Computed values

formula  system  method  distance of the primary knock-on atom (PKA) from its initial position at 257.62 fs [Å]
BN (boron nitride)  primary knock-on boron atom, hexagonal BN structure, bonded to 3 N, 192-atom cell at 0 K, at r2SCAN+rVV10's lattice, kicked about 3° off [-1010], 3° from pointing at a bonded neighbour, on a line that passes 0.1 Å from the N atom 1.4 Å ahead, one trajectory after a recoil of 39.1 eV  r2SCAN molecular dynamics  0.32